Calculated properties

r2SCAN run on Cs2Li14Pb3O14 in Immm, No. 71 finished: isochoric specific heat capacity (298 K) = 0.522 J/(g K)